Computed values

AuNaO2 (space group No. 63)
functional: r²SCAN
hull distance: 51 meV per atom
atomization energy per atom: 3.40 eV per atom
volumetric mass density: 7.13 g/cc
SOC-corrected formation energy: -0.879 eV per atom